- Ba2Sn2Bi (Cmmm, No. 65): r2SCAN+rVV10 density 6.62 g/cm³, energy above competing phases 36 meV/atom, cohesive energy 3.63 eV/atom, states at Fermi level 0.32 per eV per atom
- Cu2TiSe3 (C2/m, No. 12): r2SCAN density 5.83 g/cm³, energy above competing phases -2 meV/atom, cohesive energy 4.11 eV/atom
- Ba2YbTaO6 (Fm-3m): r2SCAN density 8.12 g/cm³, energy above competing phases -91 meV/atom, cohesive energy 6.49 eV/atom
- SnO (Cmcm, No. 63): r2SCAN+rVV10 density 6.20 g/cm³, energy above competing phases 238 meV/atom, cohesive energy 4.38 eV/atom [experimental value: SnO (P4/nmm): cohesive energy = 837.1 kJ/mol (enthalpy of atomisation at 298.15 K); SnO (tetragonal, P4/nmm): density = 6.446 g/cm³ (273 K)]
- FeCoB (Fmmm, No. 69): r2SCAN density 7.87 g/cm³, energy above competing phases 45 meV/atom, cohesive energy 5.41 eV/atom, states at Fermi level 0.51 per eV per atom
- AgMg2GaTe4 (I-42m): r2SCAN+rVV10 density 4.81 g/cm³, energy above competing phases 15 meV/atom, cohesive energy 3.13 eV/atom
- AlVMoO7 (Pnma, No. 62): r2SCAN+U density 3.38 g/cm³, energy above competing phases 0 meV/atom
- Sc2CuSb3 (P21/m), no spin: r2SCAN+rVV10 density 6.35 g/cm³, cohesive energy 4.10 eV/atom, states at Fermi level 0.361 per eV per atom
- Li2FeSiS4 (Pmn21, No. 31): r2SCAN density 2.42 g/cm³, energy above competing phases -3 meV/atom, cohesive energy 4.08 eV/atom
- Fe5Co2 (R-3m, No. 166): OFR2 density 8.44 g/cm³, states at Fermi level 0.39 per eV per atom
- Mg5FeRh6 (P4/mmm, No. 123): r2SCAN density 7.58 g/cm³, energy above competing phases 2 meV/atom, cohesive energy 4.27 eV/atom, states at Fermi level 0.37 per eV per atom
- CdAsP (Pna21): r2SCAN density 4.73 g/cm³, energy above competing phases 27 meV/atom, cohesive energy 2.59 eV/atom
- BaSrZn (P4/nmm, No. 129): r2SCAN+rVV10 density 4.08 g/cm³, energy above competing phases 8 meV/atom, cohesive energy 2.08 eV/atom, states at Fermi level 0.91 per eV per atom
- BaAu2 (P6/mmm, No. 191): r2SCAN density 10.36 g/cm³, energy above competing phases -63 meV/atom, cohesive energy 3.78 eV/atom, states at Fermi level 0.29 per eV per atom
- Mg2HgTe3 (Imm2, No. 44): r2SCAN+rVV10 density 5.17 g/cm³, energy above competing phases 12 meV/atom, cohesive energy 2.71 eV/atom
- CsErO2 (P63/mmc, No. 194): r2SCAN density 7.67 g/cm³, energy above competing phases -21 meV/atom
- Cu11Mn13O32 (C2/m): r2SCAN+U density 5.54 g/cm³, energy above competing phases 20 meV/atom, states at Fermi level 0.02 per eV per atom
- MgSnP2 (I-42d, No. 122): r2SCAN density 3.41 g/cm³, energy above competing phases -9 meV/atom, cohesive energy 3.35 eV/atom
- K3GdI6 (P21/c): r2SCAN+rVV10 density 4.03 g/cm³, energy above competing phases 13 meV/atom, cohesive energy 3.24 eV/atom
- PrU2O6 (P-3m1, No. 164): r2SCAN density 9.58 g/cm³, energy above competing phases 6 meV/atom, states at Fermi level 0.38 per eV per atom
- BaLa2PtO5 (P4/mbm, No. 127): r2SCAN density 8.08 g/cm³, energy above competing phases -41 meV/atom, cohesive energy 6.21 eV/atom
- LaIr2Ge2 (P4/nmm, No. 129): r2SCAN density 11.87 g/cm³, energy above competing phases -62 meV/atom, cohesive energy 6.06 eV/atom, states at Fermi level 0.52 per eV per atom
- FeCo5Al4 (P4/mmm, No. 123): r2SCAN density 6.69 g/cm³, energy above competing phases 16 meV/atom, cohesive energy 4.73 eV/atom, states at Fermi level 0.22 per eV per atom
- BaBi2O6 (P-31m, No. 162): r2SCAN density 6.86 g/cm³, energy above competing phases -9 meV/atom, cohesive energy 4.10 eV/atom
- Ni6GaSi (P4/mmm): r2SCAN density 8.70 g/cm³, energy above competing phases -1 meV/atom, cohesive energy 4.79 eV/atom, states at Fermi level 0.63 per eV per atom
- CdI2-type ZrSe2: rev-vdW-DF2 density 5.48 g/cm³, energy above competing phases -90 meV/atom [experimental value: density = 5.48 g/cm³ (hexagonal)]
- Ca2FeNbO6 (P21/c, No. 14): r2SCAN density 4.62 g/cm³, energy above competing phases -11 meV/atom, cohesive energy 6.10 eV/atom
- Nd2O2S (P-3m1): r2SCAN+rVV10 density 6.33 g/cm³, energy above competing phases -128 meV/atom [experimental value: density = 6.22 g/cm³]
- Sc4CoNi2 (I4/mmm): r2SCAN density 4.96 g/cm³, energy above competing phases 28 meV/atom, cohesive energy 4.65 eV/atom, states at Fermi level 0.61 per eV per atom
- GeSe (Cmcm, No. 63): r2SCAN+rVV10 density 4.80 g/cm³, energy above competing phases 30 meV/atom, cohesive energy 3.59 eV/atom, states at Fermi level 0.07 per eV per atom [experimental value: GeSe (Pnma): cohesive energy = 642 kJ/mol (heats of formation); GeSe (orthorhombic, Pnma): density = 5.6 g/cm³ (298 K)]
- Y5SbTe4 (I4/mmm, No. 139): r2SCAN density 6.05 g/cm³, energy above competing phases 22 meV/atom, cohesive energy 4.74 eV/atom, states at Fermi level 0.45 per eV per atom
- Hf7B6CN2 (Cmmm, No. 65): r2SCAN density 12.32 g/cm³, energy above competing phases 47 meV/atom, cohesive energy 7.38 eV/atom, states at Fermi level 0.26 per eV per atom